r2SCAN predicts that a platinum interstitial in tetragonal perovskite lead titanate has a Bader charge of the Pt atom (defect charge +2) of 0.74 e.
rev-vdW-DF2 gives Mo(CH₂CHCH₂)₄* → Mo(CH₂CHCH₂)₃(CH₂CHCH)* + H* on Mo(110) precovered with 11.4 H/nm² (1.75 nm² surface supercell) (remark: this method missed its lab check on clean surfaces' barriers; it binds differently on the clean surface) an energy of the transition state less that on the clean surface, both relative to the gas of 0.68 eV.
r2SCAN+rVV10 predicts that the reaction O-Zr(NEtMe)(OH)2* + H2O → O-Zr(OH)3* + HNEtMe (co-reactant's ligand exchange; following O-H* + Zr(NEtMe)4 → O-Zr(NEtMe)3* + HNEtMe and then O-Zr(NEtMe)3* + H2O → O-Zr(NEtMe)2(OH)* + HNEtMe and then O-Zr(NEtMe)2(OH)* + H2O → O-Zr(NEtMe)(OH)2* + HNEtMe; the grafted Zr is bonded to one O and one OH of the surface) on SiO₂(101) (α-cristobalite, 4.9 single silanols/nm²) (1.63 nm² surface cell) has a length of the new Zr-O bond in the product of 1.92 Å.
r2SCAN+rVV10 predicts that a shorted capacitor of tetragonal (P4mm) BaTiO3 (001) on SrO-ended SrRuO3(001) and under SrO-ended SrMoO3(001) (17 cation planes thick, ending in TiO2, cubic perovskite SrRuO3 and cubic perovskite SrMoO3 strained to fit the film, abrupt single-domain model, polarized away from the top interface, reached by spontaneous reversal from the opposite polarity, planes counted from the interface that the polarization points away from) (remark: not checked against measurements) has an out-of-plane polar cation-anion offset in cation plane 1 of 0.14 Å, an out-of-plane polar cation-anion offset in cation plane 2 of 0.13 Å, an out-of-plane polar cation-anion offset in cation plane 3 of 0.13 Å, an out-of-plane polar cation-anion offset in cation plane 4 of 0.12 Å, an out-of-plane polar cation-anion offset in cation plane 5 of 0.13 Å and an out-of-plane polar cation-anion offset in cation plane 6 of 0.11 Å.
HSE06 predicts that a silicon vacancy (V_Si) near the interface of SiO₂ with (001)-oriented Si₀.₇₅Ge₀.₂₅ coherently strained to silicon (in the Si₀.₇₅Ge₀.₂₅, 3.5 Å away from interface 1, site bonded to 1 germanium and 3 silicon atoms) (remark: one site in one model; one charge is only metastable; a nearby site is lower; a lower state of another sort isn't counted; includes a wider rearrangement of the stack; this method missed its lab check; includes rebonding) has a vertical level above valence band of Si0.75Ge0.25 (charge +1 to 0) of 0.03 eV, a relaxation energy after the vertical transition (charge +1 to 0) of 0.41 eV and a mass-weighted displacement ΔQ between the charge states (+1/0) of 19.6 amu^½ Å.
LAK on r2SCAN geometries gives a Ga atom (bonded to 4 O; 3.90 Å from the defect) at interstitial H (charge -1; as H on metal; nearest metals Zn at 1.6 Å, Ga at 1.8 Å, Zn at 2.4 Å, Ga at 3.0 Å and Zn at 3.1 Å) in amorphous gallium zinc oxide with an atomic Ga:Zn ratio of 1:1 (remark: such values missed their lab check; a learned potential made the glass; usually not the lowest form at this charge) a quadrupole coupling C_Q of ⁷¹Ga of 9.8 MHz.
r2SCAN predicts that Ge (Fd-3m) with Mg on 1.56% of the Ge sites (6.8×10²⁰ cm⁻³) (periodic array of neutral dopants, at the undoped r2SCAN lattice, no spin-orbit coupling, conduction band edge taken at L) (remark: not checked against measurements) has a shift on doping of the lowest level into which the conduction band edge splits of 0.049 eV, a spectral weight of the lowest level into which the conduction band edge splits of 72 %, a shift on doping of the second-lowest level into which the conduction band edge splits of 0.315 eV and a spectral weight of the second-lowest level into which the conduction band edge splits of 12 %.
optB88-vdW on rev-vdW-DF2 geometries predicts that an ordered monolayer of the carboxylic acid C12H24O3 (R-COOH → RCOO* + ½ H2, R = 11-hydroxyundecyl) on clean TiN(100) (remark: this kind of calculation missed its lab check) has a packing density with the lowest energy per molecule (out of 3.2, 3.74 and 4.48) of 4.48 molecules/nm².
PW6B95-D3(BJ) on a saddle from the learned potential OrbMol-v2 gives the gas-phase silylation Ta((CH₃)₃CN)(N(CH₃)₂)3 + SiHCl₃ → Ta((CH₃)₃CN)(N(CH₃)₂)2(SiCl₃) + HN(CH₃)₂ (remark: not checked against measurements; DFT didn't confirm this saddle) a transition-state electronic energy relative to the separated reactants (singlet path, step 2 of 2) of 29.2 kJ/mol.
r2SCAN predicts that a near-interfacial V_Si center in a SiO₂-on-Si(111) stack (8.0 Å on the Si side of interface 1, site bonded to 4 Si atoms) (remark: one site in one model; one charge is only metastable; the same calculation in HSE06 missed its lab check) has a transition level above valence band of Si (+2/+1) of -0.31 eV and a transition level above valence band of Si (+1/0) of -0.13 eV.
HSE06 ΔSCF on r2SCAN geometries gives a Zn atom (neighbours O at 1.85, 1.89, 2.07 and 2.13 Å; nearest metal Zn at 2.75 Å) in amorphous 2:3:1 indium-gallium-zinc oxide (no defects, quench #8) (remark: not checked against measurements; a learned potential made the glass) a core-level Zn 2p binding-energy shift (relative to its element's mean in the defect-free film) of 0.24 eV.
PBEsol on r2SCAN+rVV10 geometries gives a short-circuited W(110)/ZrO₂(001)/W(110) capacitor with a polar Pca2_1 film (8 cation planes thick, bcc W strained to fit the film, abrupt single-domain model, polarization counted from cubic fluorite, with 1/2 N added for each outermost cation at its top interface, at the top electrode) (remark: the same calculation in r2SCAN+rVV10 missed its lab check; includes any change in the interface's bonding) a change in the electron barrier on polarization switching (pointing away from the electrode minus toward it) of 0.00 eV.